InSnP14 (Pnma) was studied in r²SCAN, where its In 5s PDOS at E_F (states/eV/In atom) equals 0.49, its In 5p PDOS at E_F (states/eV/In atom) equals 0.22, its Sn 5s PDOS at E_F (states/eV/Sn atom) equals 0.012, its Sn 5p PDOS at E_F (states/eV/Sn atom) equals 0.37 and its P 3p PDOS at E_F (states/eV/P atom) equals 0.23.
Within r²SCAN, Ca16PdAl12 (Cm) is found to have a Ca 3d PDOS at E_F (states/eV/Ca atom) of 0.40, a Pd 4d PDOS at E_F (states/eV/Pd atom) of 0.073 and an Al 3p PDOS at E_F (states/eV/Al atom) of 0.26.
Within r2SCAN+rVV10, Ba12Pt2Bi5 (C2/m) is found to have a Ba 5d PDOS at E_F (states/eV/Ba atom) of 0.15, a Pt 5d PDOS at E_F (states/eV/Pt atom) of 0.018, a Bi 6s PDOS at E_F (states/eV/Bi atom) of 0.006 and a Bi 6p PDOS at E_F (states/eV/Bi atom) of 0.049.
Within r²SCAN, Ca2ZnGa6 (C2/m) is found to have a Ca 3d PDOS at E_F (states/eV/Ca atom) of 0.30, a Zn 3d PDOS at E_F (states/eV/Zn atom) of 0.020, a Ga 4s PDOS at E_F (states/eV/Ga atom) of 0.070 and a Ga 4p PDOS at E_F (states/eV/Ga atom) of 0.27.
LiAg2F4 (Fddd) was studied in r²SCAN, where its Ag 4d PDOS at E_F (states/eV/Ag atom) equals 0.57 and its F 2p PDOS at E_F (states/eV/F atom) equals 0.14.
Pt5TlSi (P4/mmm) was studied in r²SCAN, where its Pt 5d PDOS at E_F (states/eV/Pt atom) equals 0.44, its Tl 6s PDOS at E_F (states/eV/Tl atom) equals 0.15, its Tl 6p PDOS at E_F (states/eV/Tl atom) equals 0.12 and its Si 3p PDOS at E_F (states/eV/Si atom) equals 0.25.
Within r²SCAN, TaNb2Rh5 (Pbam) is found to have a Ta 5d PDOS at E_F (states/eV/Ta atom) of 1.23, a Nb 4d PDOS at E_F (states/eV/Nb atom) of 0.92 and a Rh 4d PDOS at E_F (states/eV/Rh atom) of 0.59.
Ca2Rh5AlP2 (P4/mbm) was studied in r²SCAN, where its Ca 3d PDOS at E_F (states/eV/Ca atom) equals 0.068, its Rh 4d PDOS at E_F (states/eV/Rh atom) equals 0.30, its Al 3p PDOS at E_F (states/eV/Al atom) equals 0.21 and its P 3p PDOS at E_F (states/eV/P atom) equals 0.17.
Within r²SCAN, CoPd (Pmma) is found to have a Co 3d PDOS at E_F (states/eV/Co atom) of 0.79 and a Pd 4d PDOS at E_F (states/eV/Pd atom) of 0.26.
Within r²SCAN, In4Ga3Sn (Pc) is found to have an In 5s PDOS at E_F (states/eV/In atom) of 0.11, an In 5p PDOS at E_F (states/eV/In atom) of 0.30, a Ga 4s PDOS at E_F (states/eV/Ga atom) of 0.085, a Ga 4p PDOS at E_F (states/eV/Ga atom) of 0.30, a Sn 5s PDOS at E_F (states/eV/Sn atom) of 0.096 and a Sn 5p PDOS at E_F (states/eV/Sn atom) of 0.36.
Within r2SCAN+rVV10, TlPdSe (C2/m) is found to have a Tl 6s PDOS at E_F (states/eV/Tl atom) of 0.058, a Tl 6p PDOS at E_F (states/eV/Tl atom) of 0.13, a Pd 4d PDOS at E_F (states/eV/Pd atom) of 0.075 and a Se 4p PDOS at E_F (states/eV/Se atom) of 0.067.
Within r²SCAN, Pd8Ga2P (C2/m) is found to have a Pd 4d PDOS at E_F (states/eV/Pd atom) of 0.22, a Ga 4s PDOS at E_F (states/eV/Ga atom) of 0.053, a Ga 4p PDOS at E_F (states/eV/Ga atom) of 0.28 and a P 3p PDOS at E_F (states/eV/P atom) of 0.36.
Within r²SCAN, ZrPt5Sb (P4/mmm) is found to have a Zr 4d PDOS at E_F (states/eV/Zr atom) of 0.39, a Pt 5d PDOS at E_F (states/eV/Pt atom) of 0.29, a Sb 5s PDOS at E_F (states/eV/Sb atom) of 0.12 and a Sb 5p PDOS at E_F (states/eV/Sb atom) of 0.24.
Ca4AgInN2 (Amm2) was studied in r²SCAN, where its Ca 3d PDOS at E_F (states/eV/Ca atom) equals 0.11, its Ag 4d PDOS at E_F (states/eV/Ag atom) equals 0.032, its In 5s PDOS at E_F (states/eV/In atom) equals 0.035, its In 5p PDOS at E_F (states/eV/In atom) equals 0.81 and its N 2p PDOS at E_F (states/eV/N atom) equals 0.083.
Within r²SCAN, ZrGa (I4_1/amd) is found to have a Zr 4d PDOS at E_F (states/eV/Zr atom) of 0.81, a Ga 4s PDOS at E_F (states/eV/Ga atom) of 0.003 and a Ga 4p PDOS at E_F (states/eV/Ga atom) of 0.10.
Within r²SCAN, Hf2Ir3Al (P6_3/mmc) is found to have a Hf 5d PDOS at E_F (states/eV/Hf atom) of 0.71, an Ir 5d PDOS at E_F (states/eV/Ir atom) of 0.46 and an Al 3p PDOS at E_F (states/eV/Al atom) of 0.48.